DFT results

one In atom adsorbed on the (0001) face of Ru whose fcc hollows are saturated with H, unreacted with the surface by r²SCAN+rVV10 (remark: this method missed its lab check) => binding energy against the free atom (positive if bound) 2.56 eV
amorphous Si2N2O, one H2O molecule, at one cell's bottleneck, in a ring of 7 Si, 6 N and 1 O atoms, centred 0.96 Å from the nearest atom of the undisturbed glass, closest contact H to O 1.38 Å by r²SCAN+rVV10 (remark: a learned potential made the glass; for the intact gas, which may also react with the glass) => length of the hop over the barrier 1.9 Å, largest net move of an atom of the glass in the hop over the barrier 0.4 Å, barrier of that single hop from its shallower side (at coarser settings) 0.29 eV, barrier of that single hop from its deeper side (at coarser settings) 0.74 eV
a free-standing (-111) film of 5 cation layers cut from monoclinic (P21/c) HfO2, with 2 × (O replaced by NH) on each face per 44 Å² cell by r²SCAN+rVV10 (remark: not checked against measurements; sensitive to the arrangement of H; the k-mesh can miss a band edge) => electron affinity (from the bulk band edge, mean of both faces) 1.54 eV
amorphous SiBCN with 8% H (modelled as Si28B24N54C8H10), reaction Si-N + H2O → Si-OH + H-N of one molecule with one Si-N bond, mean over 3 typical bonds by r²SCAN on r²SCAN+rVV10 geometries (remark: barely checked against measurements; the glass is a bond-switching model; this glass's gap and easiest reactions may be those of defects; probably about 0.2 eV too low, to judge by coupled cluster on molecules; many such bonds gave no path; at some sites the attacked bond doesn't fully break) => transition-state energy (relative to the free gas and the empty glass) 2.24 eV
cleavage of the TaF2–NH2 bond in gas-phase TaF2(NH2) by ωB97M-V//ωB97X-D3(BJ) (remark: not checked against measurements; a ground state's spin is unsure) => bond dissociation energy at 0 K 4.64 eV
a regular C-C bond with added 2 H near the interface of SiO2 on the polar faces of 4H-SiC (model 4), 1.1 Å into the 4H-SiC from interface 1, the Si face, (0001), of 4H-SiC against SiO2 by HSE (remark: one site in one model; the defect moves or rebonds away from this site) => net spin moment (charge state +2) 0.00 μB
isolated neutral Ne–Y atom pair, lowest electronic state found, head-on collision, by centre-of-mass energy by scalar-relativistic PBE0 (remark: not checked against measurements) => distance of closest approach (at 1000 eV) 0.4643 Å, distance of closest approach (at 3000 eV) 0.3031 Å
amorphous InGaZnO4 of low density (5.24 g/cm³), 24 In atoms, defect-free, quenched sample 7 by HSE06 on r²SCAN geometries (remark: such values missed their lab check, which had only other elements; a learned potential made the glass) => mean size of the quadrupole coupling C_Q of ¹¹⁵In (over all) 218 MHz, mean size of the quadrupole coupling C_Q of ¹¹⁵In (over the 4 bonded to 4 O) 299 MHz, mean size of the quadrupole coupling C_Q of ¹¹⁵In (over the 14 bonded to 5 O) 206 MHz, mean size of the quadrupole coupling C_Q of ¹¹⁵In (over the 6 bonded to 6 O) 192 MHz
beta-silicon nitride (space group P63/m, hexagonal), complex formed by carbon at the nitrogen position and a vacant nitrogen site, charge -1, spin 1/2, on the N site with 3 Si at a mean 1.73 Å and the N site with 3 Si at a mean 1.74 Å, about Cs symmetry, nucleus: N with 3 Si at 1.72 to 1.77 Å, 1.77 Å from the atom with the most spin by HSE => isotropic ¹⁴N hyperfine coupling a 32.8 MHz, axial ¹⁴N hyperfine coupling b (A∥ = a + 2b) 3.81 MHz, quadrupole coupling eQVzz/h of ¹⁴N -2.28 MHz, field-gradient asymmetry η 0.08, net spin on the atom (in its Voronoi cell) 0.081 electrons, net s spin on the atom (in its PAW sphere) 0.011 electrons
hydroxyl-terminated bixbyite In2O3(111) (3.4 bridging OH nm⁻²) with an additional 3.4 HF nm⁻² adsorbed, 1.78 nm² cell by r²SCAN+rVV10 (remark: a rebuilt layer, which a real surface needn't reach) => mean Bader charge (added H bonded to 1 O) 0.64 e, mean H-O bond length (added H bonded to 1 O) 0.983 Å
gas-phase dissociative ionization e⁻ + SnMe3(NH2) → SnMe3 + NH2⁺ + 2 e⁻ by ωB97M-V//ωB97X-D3(BJ) (remark: not checked against measurements) => thermochemical threshold energy at 0 K 14.42 eV
model native oxide of W: a-WO3, 4.1 OH nm⁻², reaction BuPO3H2 → O2P(OH)Bu* + H* (by O-H scission; BuPO3H2 = butylphosphonic acid), 1.46 nm² cell, gas at 10 Pa by transition-state theory on ωB97M-V//r²SCAN+rVV10 (remark: r2SCAN+rVV10 missed its lab check on sticking probabilities; a lower path may exist; one patch of a glass that a learned potential made; the product can fall back, so it assumes a further step that takes 1 s; the product is barely a minimum; with estimated vibrations) => log10 of the net rate per site in s⁻¹, ignoring competing reactions (150 °C) -7.4, log10 of the net rate per site in s⁻¹, ignoring competing reactions (250 °C) -6.9, log10 of the net rate per site in s⁻¹, ignoring competing reactions (350 °C) -8.4, log10 of the net rate per site in s⁻¹, ignoring competing reactions (450 °C) -9.6
α-cristobalite SiO2(101) with 4.9 single silanols per nm², reaction O-Mo(NtBu)2(NMe2)* → O-MoH(NtBu)2* + MeN=CH2 (β-hydride elimination; following O-H* + Mo(NtBu)2(NMe2)2 → O-Mo(NtBu)2(NMe2)* + HNMe2; the grafted Mo is bonded to one O of the surface), 1.63 nm² cell by transition-state theory on r²SCAN+rVV10 (remark: not checked against measurements; the products lie above the transition state) => log10 of the rate constant of crossing the barrier in s⁻¹ (100 °C) -15.8, log10 of the rate constant of crossing the barrier in s⁻¹ (200 °C) -9.8, log10 of the rate constant of crossing the barrier in s⁻¹ (300 °C) -5.9, log10 of the rate constant of crossing the barrier in s⁻¹ (400 °C) -3.1
I₂ fault on (0001) in hcp Ru0.917Al0.083 solid solution with random site occupancy, without segregation by r²SCAN (remark: rough) => expansion normal to the fault 0.07 Å
hydroxylated monoclinic ZrO2 (-111) surface with a bridging OH density of 4.5 nm⁻², reaction MoCl5 → MoCl4* + Cl* at a full inhibitor layer of aniline (bound by aniline + OH* → C6H6N* + H2O; 2.3 per nm²), less one molecule per cell,, 1.33 nm² cell by HSE06-D3(BJ)//r²SCAN+rVV10 (remark: not checked against measurements) => transition-state energy (relative to the separated reactants) -2.76 eV, activation barrier (from the adsorbed state) 0.50 eV, shift of the transition-state energy by the inhibitor (inhibited less uninhibited surface, each at its best site) 0.66 eV, reaction energy (from the separated reactants to the adsorbed products) -3.09 eV
amorphous In-Zn oxide (In:Zn = 2:1), In atom (bonded to 6 O at 2.08 to 2.27 Å), defect-free, quenched sample 1 by HSE06 on r²SCAN geometries (remark: such values missed their lab check, which had only other elements; a learned potential made the glass) => quadrupole coupling C_Q of ¹¹⁵In 118 MHz